First-principles data

Within RPBE//r2SCAN+rVV10, the reaction Al* + 3 F* + 3 Htfac(g) → Al vacancy + Al(tfac)3(g) + 3 HF(g) (tfac = trifluoroacetylacetonate) at a top Al atom (originally bonded to 6 F) on α-AlF3(01-12) at its sixfold-coordinated site (surface unit cell of 1.92 nm²) (remark: r2SCAN+rVV10 missed its lab check on which materials etch) is found to have an energy change of the overall reaction per etched atom of 3.07 eV.

Within r2SCAN+rVV10, the reaction Hf* + 4 F* + 2 HCOOH(g) → Hf vacancy + HfF2(HCOO)2(g) + 2 HF(g) at a top Hf atom (originally bonded to 6 F; already out on the surface, 6.3 Å from its lattice site) on F-covered monoclinic HfO2(-111), 18.3 F atoms/nm² (with surface reconstruction, 1.31 nm² surface cell) (remark: this method missed its lab check on which materials etch; the surface has many rebuilt forms, and lower ones may exist; the surface is metastable, as it has a lower form) is found to have an energy change of the overall reaction per etched atom of 2.88 eV.